Simulation summary

orthorhombic GaB3SbAs3 in Ima2 was studied in MACE-MPA-0 (machine-learned potential), where its formation energy from the elements equals 0.20 eV/atom.